Computed values

Q: What does r²SCAN give for the 121Sb Mössbauer spectrum of Au4Sb (I4/m, no. 87)?
A: The chemical isomer shift of antimony with respect to InSb is -4.11 mm/s, the e²qQ for Sb is 0.14 mm/s, the Vzz at the Sb nucleus is -0.33 ×10²¹ V/m² and the EFG asymmetry parameter η at the Sb site is 0.00.

Task: estimate the r2SCAN+rVV10 result for the 121Sb Mössbauer spectrum of Sb2O2(SO4) (P2_12_12, no. 18).
Answer: chemical isomer shift of antimony with respect to InSb -5.01 mm/s, e²qQ for Sb 20.08 mm/s, Vzz at the Sb nucleus -45.8 ×10²¹ V/m² and EFG asymmetry parameter η at the Sb site 0.76

Q: What does r²SCAN give for the 121Sb Mössbauer spectrum of Hf4AuSb (C2/m)?
A: The chemical isomer shift of antimony with respect to InSb is 1.46 mm/s, the e²qQ for Sb is -4.74 mm/s, the Vzz at the Sb nucleus is 10.8 ×10²¹ V/m² and the EFG asymmetry parameter η at the Sb site is 0.56.

Task: estimate the r²SCAN result for the 121Sb Mössbauer spectrum of Ca5Ni2Sb (I4/mcm, no. 140).
Answer: chemical isomer shift of antimony with respect to InSb 1.23 mm/s, e²qQ for Sb -2.04 mm/s, Vzz at the Sb nucleus 4.66 ×10²¹ V/m² and EFG asymmetry parameter η at the Sb site 0.00

Q: What does r2SCAN+rVV10 give for the 121Sb Mössbauer spectrum of Cs4MnSbCl12 (P4/mmm, no. 123)?
A: The chemical isomer shift of antimony with respect to InSb is 3.67 mm/s, the e²qQ for Sb is 1.35 mm/s, the Vzz at the Sb nucleus is -3.09 ×10²¹ V/m² and the EFG asymmetry parameter η at the Sb site is 0.00.

Task: estimate the r²SCAN result for the 121Sb Mössbauer spectrum of MgAgAs-type YbPdSb.
Answer: chemical isomer shift of antimony with respect to InSb 1.44 mm/s and e²qQ for Sb 0.00 mm/s

Q: What does r²SCAN give for the 121Sb Mössbauer spectrum of CoPtSbO6 (P-31c)?
A: The chemical isomer shift of antimony with respect to InSb is 6.67 mm/s, the e²qQ for Sb is -3.32 mm/s, the Vzz at the Sb nucleus is 7.57 ×10²¹ V/m² and the EFG asymmetry parameter η at the Sb site is 0.00.

Task: estimate the r2SCAN+rVV10 result for the 121Sb Mössbauer spectrum of SrPtSb (P-6m2, no. 187).
Answer: chemical isomer shift of antimony with respect to InSb 1.66 mm/s, e²qQ for Sb 2.14 mm/s, Vzz at the Sb nucleus -4.89 ×10²¹ V/m² and EFG asymmetry parameter η at the Sb site 0.00

Task: estimate the r²SCAN result for the 121Sb Mössbauer spectrum of Pt6SnSb (P4/mmm, no. 123).
Answer: chemical isomer shift of antimony with respect to InSb 0.91 mm/s, e²qQ for Sb -0.88 mm/s, Vzz at the Sb nucleus 2.00 ×10²¹ V/m² and EFG asymmetry parameter η at the Sb site 0.00

Q: What does r²SCAN give for the 121Sb Mössbauer spectrum of Ti4InC2Sb (P-6m2, no. 187)?
A: The chemical isomer shift of antimony with respect to InSb is -0.19 mm/s, the e²qQ for Sb is 11.55 mm/s, the Vzz at the Sb nucleus is -26.4 ×10²¹ V/m² and the EFG asymmetry parameter η at the Sb site is 0.00.

Task: estimate the r²SCAN result for the 121Sb Mössbauer spectrum of Ca2AlSbO6 (P2_1/c, no. 14).
Answer: chemical isomer shift of antimony with respect to InSb 8.79 mm/s, e²qQ for Sb 0.44 mm/s, Vzz at the Sb nucleus 1.01 ×10²¹ V/m² and EFG asymmetry parameter η at the Sb site 0.99

Task: estimate the r²SCAN result for the 121Sb Mössbauer spectrum of ScPdSb (P6_3mc, no. 186).
Answer: chemical isomer shift of antimony with respect to InSb 2.25 mm/s, e²qQ for Sb -2.82 mm/s, Vzz at the Sb nucleus 6.42 ×10²¹ V/m² and EFG asymmetry parameter η at the Sb site 0.00

Q: What does r²SCAN give for the 121Sb Mössbauer spectrum of Pd8Sb2S (C2/m, no. 12)?
A: The chemical isomer shift of antimony with respect to InSb is 1.74 mm/s, the e²qQ for Sb is -1.81 mm/s, the Vzz at the Sb nucleus is 4.13 ×10²¹ V/m² and the EFG asymmetry parameter η at the Sb site is 0.00.

Q: What does r2SCAN+rVV10 give for the 121Sb Mössbauer spectrum of Ba2Sn2Sb2P (C2/m, no. 12)?
A: The chemical isomer shift of antimony with respect to InSb is -0.39 mm/s, the e²qQ for Sb is 9.88 mm/s, the Vzz at the Sb nucleus is -22.5 ×10²¹ V/m² and the EFG asymmetry parameter η at the Sb site is 0.27.

Task: estimate the r²SCAN result for the 121Sb Mössbauer spectrum of CaPt7Sb2P2 (I4/mmm, no. 139).
Answer: chemical isomer shift of antimony with respect to InSb -1.26 mm/s, e²qQ for Sb 5.73 mm/s, Vzz at the Sb nucleus -13.1 ×10²¹ V/m² and EFG asymmetry parameter η at the Sb site 0.00

Task: estimate the r²SCAN result for the 121Sb Mössbauer spectrum of Pt5AlSb (P4/mmm).
Answer: chemical isomer shift of antimony with respect to InSb 2.83 mm/s, e²qQ for Sb 1.02 mm/s, Vzz at the Sb nucleus -2.33 ×10²¹ V/m² and EFG asymmetry parameter η at the Sb site 0.00